Calculated properties

- Zn<sub>2</sub>SnO<sub>4</sub> (P<sub>4122</sub>), with 12.5% of Sn replaced by Zr (1.5 × 10^21 cm^-3), regularly spaced neutral dopants, constrained to the pristine r2SCAN cell, no SO coupling: TASK on r2SCAN geometries (remark: not checked against measurements) rms electron–impurity matrix element times supercell volume at momentum transfer 0.81 Å⁻¹, 1.69 eV from the band edge 54 eV Å³
- gaseous Ge(NMe2)4, name: tetrakis(dimethylamino)germane: G0W0@ωB97X-D3(BJ)//ωB97X-D3(BJ) negative of the energy of occupied level 1 relative to vacuum, counted from the highest, degenerate levels grouped 7.9 eV, negative of the energy of occupied level 2 relative to vacuum, counted from the highest, degenerate levels grouped 8.7 eV, negative of the energy of occupied level 3 relative to vacuum, counted from the highest, degenerate levels grouped 9.4 eV, negative of the energy of occupied level 4 relative to vacuum, counted from the highest, degenerate levels grouped 11.3 eV, negative of the energy of occupied level 5 relative to vacuum, counted from the highest, degenerate levels grouped 11.8 eV, negative of the energy of occupied level 6 relative to vacuum, counted from the highest, degenerate levels grouped 12.8 eV
- gaseous SbH(NHMe)2, name: hydridobis(methylamido)antimony: binary-encounter-Bethe (BEB) theory on G0W0 levels//ωB97X-D3(BJ) (remark: not checked against measurements) total cross section for ionization by electron impact at 70 eV 16.9 Å², total cross section for ionization by electron impact at 100 eV 16.1 Å², total cross section for ionization by electron impact at 200 eV 12.5 Å², total cross section for ionization by electron impact at 500 eV 7.18 Å², total cross section for ionization by electron impact at 1000 eV 4.31 Å²
- 2H-WS2 (space group P63/mmc), C on S's site next to a vacancy of W, 2H polytype, at the measured lattice, charge -2, C1 symmetry, atom: the defect's C, with 2 S and 2 W as neighbours: DFT (r2SCAN) ω<sub>E</sub> (stiffest axis, all other atoms clamped) 748 cm⁻¹, single-atom vibrational frequency along the axis of intermediate stiffness with all other atoms frozen 684 cm⁻¹, Einstein-oscillator wavenumber ν̃_E for one atom vibrating along its axis of smallest force constant in an otherwise rigid lattice 511 cm⁻¹
- amorphous In-Zn oxide (In:Zn = 1:5), O atom (bonded to 1 In and 3 Zn; 3.75 Å from the defect) at interstitial H (charge -1; as a hydroxyl; nearest metals Zn at 2.3 Å, Zn at 2.3 Å, Zn at 2.6 Å, In at 2.6 Å and In at 2.6 Å): DFT (r2SCAN) (remark: not checked against measurements; a learned potential made the glass; metals trap two of the electrons, and in HSE06 such forms are almost never as stable as charge +1; without the cell's charged background, about 0.2 eV higher per unit of positive charge; with the core hole its sign may differ) initial-state O 1s core-level binding energy shift relative to the O average in the defect-free film -0.20 eV, defect-induced initial-state shift in the O 1s binding energy of the same atom 0.01 eV
- wurtzite GaN (space group P6<sub>3</sub>mc, #186), defect pair of Fe substituting for Ga and Mg substituting for Ga (FeGa–MgGa), charge 0, Cs symmetry, local vibrational mode: the 2nd highest of 3, in a phonon gap: PBEsol at r2SCAN's lattice (remark: its lab check passed, but had no case like this) vibrational frequency in the harmonic approximation 359 cm⁻¹
- Mo((CH<sub>3</sub>)<sub>3</sub>CN)2Cl<sub>2</sub>* → Mo((CH<sub>3</sub>)<sub>3</sub>CN)2Cl* + Cl* on Mo(110) with 11.4 Si nm⁻² preadsorbed, surface cell area 1.75 nm²: harmonic transition-state theory on RPBE//rev-vdW-DF2 (remark: the surface itself rearranges; may be too fast, as any rise to the separated fragments isn't counted) log10 of the probability of reaction per surface impingement from the gas at 300 °C -13.6
- zircon-type HfSiO<sub>4</sub>, Zr substituting for Si (ZrSi), atoms exchanged with reservoirs of the pure elements: hybrid DFT (HSE06) (remark: a hybrid suits this metal reservoir poorly; not checked against measurements) formation energy for E<sub>F</sub> in the middle of the band gap 1.13 eV, stable charge state q at midgap E<sub>F</sub> 0.00 e, defect formation energy at the valence band maximum (q = 0) 1.13 eV, defect formation energy at the valence band maximum (q = -2) 14.33 eV, defect formation energy at the valence band maximum (q = -4) 28.29 eV
- interstitial hydrogen in amorphous indium tin oxide (In:Sn = 9:1), model 1 (153 atoms/cell): DFT (r2SCAN) (remark: a learned potential made the glass; not checked against measurements; the RPA puts such levels lower in energy) conduction band minimum minus the (+1/-1) transition level from the lowest formation energy over sites in each charge state (only the hydride included for -1) -1.67 eV, energy separation E<sub>C</sub> − E<sub>T</sub> for the +1/-1 transition between the lowest-energy sites of the two charge states -1.32 eV
- rutile GeO<sub>2</sub>, defect pair of Ga substituting for Ge and an O vacancy (GaGe–VO), charge 0, spin 1/2, about Cs symmetry, nucleus: Ge with 5 O at 1.79 to 1.85 Å, 3.63 Å from the atom with the most spin: r2SCAN on HSE06 geometries (remark: this charge is never the stable one; the isotropic part lacks core polarization) isotropic ⁷³Ge hyperfine constant -26.6 MHz, ⁷³Ge dipolar hyperfine constant T (A∥ = a<sub>iso</sub> + 2T) -1.25 MHz
- Si-doped cubic BN (F-43m) with 3.12% of the B sites substituted (2.7×10²¹ cm⁻³), regularly spaced neutral dopants, constrained to the pristine r2SCAN cell, no SO coupling: DFT (r2SCAN) (remark: not checked against measurements) ΔE<sub>VBM</sub> (doped minus undoped, host cores aligned) -0.106 eV, unfolded spectral weight of the valence band maximum 99 %, percentage contribution of silicon to the valence band maximum (VBM) 0.6 %, dopant-induced CB edge shift (host-core reference) -0.288 eV, Bloch spectral weight of the CB edge 98 %, fraction of the conduction band edge state on silicon 9.1 %
- bimolecular gas-phase exchange Si(OCH<sub>3</sub>)<sub>4</sub> + Zn(C<sub>2</sub>H<sub>5</sub>)<sub>2</sub> → Si(CH<sub>2</sub>CH<sub>3</sub>)(OCH<sub>3</sub>)<sub>3</sub> + Zn(C<sub>2</sub>H<sub>5</sub>)(CH<sub>3</sub>O): transition-state theory with Eckart tunneling on PBE0-D3(BJ)//ωB97X-D3(BJ) (remark: not checked against measurements) log₁₀[k<sub>∞</sub>(100 °C)/(cm³ molec⁻¹ s⁻¹)] -28.2, log₁₀[k<sub>∞</sub>(200 °C)/(cm³ molec⁻¹ s⁻¹)] -25.8, log₁₀[k<sub>∞</sub>(300 °C)/(cm³ molec⁻¹ s⁻¹)] -24.1, log₁₀[k<sub>∞</sub>(400 °C)/(cm³ molec⁻¹ s⁻¹)] -22.9